DFT results

r2SCAN meta-GGA run on SbNbTe₄ [#74] finished: theoretical density = 6.071 g cm⁻³, ⟨dNN⟩ = 2.840 Å, a = 7.644 Å, cell parameter along the b axis = 8.602 Å, lattice parameter c = 12.06 Å, mean distance between the antimony site and the 6 closest atoms = 3.005 Å
DFT (PBE) run on MoWB₂ [#109] finished: theoretical density = 11.97 g cm⁻³, ⟨dNN⟩ = 2.104 Å, a = 3.134 Å, lattice parameter c = 17.02 Å, mean distance between the tungsten site and the 6 closest atoms = 2.329 Å
DFT (PBEsol) run on Li₂PbTa₂O₇ [#139] finished: theoretical density = 8.106 g cm⁻³, ⟨dNN⟩ = 2.038 Å, a = 3.960 Å, lattice parameter c = 18.16 Å, mean distance between the lead site and the 12 closest atoms = 2.785 Å
DFT (PBE) run on HgSbSe2 [P3m1] finished: theoretical density = 5.668 g cm⁻³, ⟨dNN⟩ = 2.739 Å, a = 4.845 Å, lattice parameter c = 6.920 Å, mean distance between the mercury site and the 4 closest atoms = 2.915 Å
DFT (PBEsol) run on CuGaO2 [P-6m2] finished: theoretical density = 6.059 g cm⁻³, a = 3.522 Å, mean distance between the gallium site and the 5 closest atoms = 2.063 Å; vs lab value: CuGaO2 (R-3m): density = 6.034 g/cm³ (X-ray)
DFT (PBEsol) run on WAl₂B₂ [#44] finished: theoretical density = 6.929 g cm⁻³, ⟨dNN⟩ = 2.032 Å, a = 3.184 Å, cell parameter along the b axis = 7.117 Å, lattice parameter c = 5.487 Å, mean distance between the tungsten site and the 4 closest atoms = 2.292 Å
DFT (PBE) run on PbGe7 [Pmm2] finished: theoretical density = 5.698 g cm⁻³, ⟨dNN⟩ = 2.534 Å, a = 4.166 Å, cell parameter along the b axis = 8.402 Å, lattice parameter c = 5.958 Å, mean distance between the lead site and the 4 closest atoms = 2.720 Å
DFT (PBEsol) run on IrCo₇Si₄ [#25] finished: theoretical density = 9.134 g cm⁻³, ⟨dNN⟩ = 2.302 Å, a = 3.649 Å, cell parameter along the b axis = 4.774 Å, lattice parameter c = 7.483 Å, mean distance between the iridium site and the 11 closest atoms = 2.555 Å